DFT results

formula	functional	remark	nearest surface Ti distance from adsorbate O [Å]	longest C-H bond length in the adsorbate [Å]	internal C-O bond length of the adsorbate [Å]	internal O-H bond length of the adsorbate [Å]
CH3OH adsorbed on Si/Ti-terminated Ti5Si3(0001)	rev-vdW-DF2	the program warned about an electronic state	2.15	1.10	1.45	0.98